Q: What does r2SCAN+rVV10//rev-vdW-DF2 give for Mo(CH2CHCHCH2)3* → Mo(CH2CHCHCH2)2(CH2CHCCH2)* + H* on Mo(110) already carrying 11.4 × 10¹⁴ O adatoms/cm² (supercell area of 1.75 nm²) (remark: the same calculation in rev-vdW-DF2 missed its lab check on clean surfaces' barriers; the layer has a lower arrangement that the search missed; the barrier may be far too high, as the path may not begin at the reactant's lowest pose; the layer rearranges into a higher form than its reference, and a lower one may exist; any barrier to entering the layer is left out)?
A: The transition-state energy relative to the gas-phase reactant is -1.03 eV.

Q: What does RPBE//rev-vdW-DF2 give for the reaction (CH3)2NNH2* → CH3N(CH2)NH2* + H* on Ir(111) precovered with 3.1 acac per nm² (1.61 nm² cell, acac: acetylacetonate) (remark: the layer has a lower arrangement that the search missed; the layer rearranges into a higher form than its reference, and a lower one may exist; the search may have missed a lower arrangement of the layer)?
A: The transition-state energy relative to the gas-phase reactant is 2.57 eV.

Task: estimate the RPBE//rev-vdW-DF2 result for the reaction Ni(tmeda)Cl2* → Ni(CH3N(CH2)CH2CH2N(CH3)CH3)Cl2* + H* on Ni/Si-terminated NiSi(111) precovered with 5.2 Cl per nm² (1.54 nm² cell, tmeda: tetramethylethylenediamine) (remark: the layer rearranges into a higher form than its reference, and a lower one may exist; the search may have missed a lower arrangement of the layer; may be bound too weakly, as this method favours another spin).
Answer: transition-state energy relative to the gas-phase reactant 3.25 eV

Q: What does optB88-vdW//rev-vdW-DF2 give for the reaction SiH3N(CH3)2* → SiH2N(CH3)2* + H* on Si-terminated CoSi2(111) precovered with 2.7 Me-amd per nm² (1.49 nm² cell, Me-amd: N,N'-dimethylacetamidinate) (remark: the same calculation in rev-vdW-DF2 missed its lab check on clean surfaces' barriers; the layer has a lower arrangement that the search missed)?
A: The transition-state energy relative to the gas-phase reactant is 0.21 eV.

Q: What does rev-vdW-DF2 give for SiH4* → SiH3* + H* on Ru(0001) already carrying 11.8 × 10¹⁴ F adatoms/cm² (supercell area of 1.02 nm²) (remark: this method missed its lab check on clean surfaces' barriers; the barrier may be too high, as the path starts above the reactants' lowest state; the layer rearranges into a higher form than its reference, and a lower one may exist; a lower path, on which other bonds change too, may exist; the barrier may be too low, as DFT didn't follow the whole path; any barrier to entering the layer is left out)?
A: The transition-state energy relative to the gas-phase reactant is -0.08 eV.

Q: What does optB88-vdW//rev-vdW-DF2 give for cleavage of Si3H8* into SiH3SiHSiH3* + H* on a tetragonal WSi2(112) slab terminated by Si and pre-covered by 9.6 CO per nm² (supercell area of 1.24 nm²) (remark: the same calculation in rev-vdW-DF2 missed its lab check on clean surfaces' barriers; the layer has a lower arrangement that the search missed; the surface itself rearranges; counts from the reactant's rearranged layer; the top may be too high, as its layer is in a higher form than the reactant's; the search may have missed a lower arrangement of the layer; may include a further rebuilding of the surface; the layer is metastable; the top lies below the separated reactants or products)?
A: The transition-state energy relative to the gas-phase reactant is 0.87 eV and the transition-state energy relative to that on the clean surface, both referenced to the gas phase is 1.11 eV.

Q: What does r2SCAN+rVV10//rev-vdW-DF2 give for the reaction Ni(Me-amd)2* → Ni(CH3NC(CH3)NCH2)(Me-amd)* + H* on Al/Ni-terminated NiAl(110) precovered with 5.5 C2H5 per nm² (1.64 nm² cell, Me-amd: N,N'-dimethylacetamidinate) (remark: the same calculation in rev-vdW-DF2 missed its lab check on clean surfaces' barriers; the barrier may be far too high, as the path may not begin at the reactant's lowest pose; counts from the reactant's rearranged layer; the top may be too high, as its layer is in a higher form than the reactant's; the search may have missed a lower arrangement of the layer; getting through the layer probably has a higher barrier)?
A: The transition-state energy relative to the gas-phase reactant is 0.71 eV.

Task: estimate the RPBE//rev-vdW-DF2 result for the reaction Rh(EtCp)(chd)* → Rh(cyclo[CH2CHCHCHCHCH])(EtCp)* + H* on Rh(111) precovered with 10.2 H per nm² (1.57 nm² cell, chd: 1,3-cyclohexadiene) (remark: any barrier to entering the layer is left out).
Answer: transition-state energy relative to the gas-phase reactant 1.35 eV

Q: What does RPBE//rev-vdW-DF2 give for the reaction cyclo[C(CH3)CH2CH2CH2CH]* → cyclo[C(CH3)CH2CH2CHCH]* + H* on Si-terminated HfSi(210) (axes b < c < a)?
A: The transition-state energy relative to the gas-phase reactant is 1.18 eV.

Task: estimate the RPBE//rev-vdW-DF2 result for the reaction Ti(N(CH3)2)3(Cp)* → Ti(N(CH3)2)3* + (Cp)* on Si/Ti-terminated C54-TiSi2(131) (axes a < b < c).
Answer: transition-state energy relative to the gas-phase reactant 0.42 eV

Q: What does RPBE//rev-vdW-DF2 give for the reaction Co(Me-amd)2* → Co(CH3NC(CH3)NCH2)(Me-amd)* + H* on Co/Si-terminated CoSi(100) precovered with 10.2 H per nm² (1.56 nm² cell, Me-amd: N,N'-dimethylacetamidinate) (remark: the barrier may be far too high, as the path may not begin at the reactant's lowest pose; any barrier to entering the layer is left out)?
A: The transition-state energy relative to the gas-phase reactant is 1.67 eV.

Q: What does optB88-vdW//rev-vdW-DF2 give for bond scission in Al(C2H5)3* to give Al(C2H5)2* and C2H5* on Al-terminated Al3Ta(110) with a pre-existing Cl adlayer of 7.2 atoms per nm² (supercell area of 1.4 nm²) (remark: the same calculation in rev-vdW-DF2 missed its lab check on clean surfaces' barriers; the barrier may be far too high, as the path may not begin at the reactant's lowest pose; the surface itself rearranges; counts from the reactant's rearranged layer; the top may be too high, as its layer is in a higher form than the reactant's; may include a further rebuilding of the surface; any barrier to entering the layer is left out)?
A: The transition-state energy relative to the gas-phase reactant is -0.41 eV.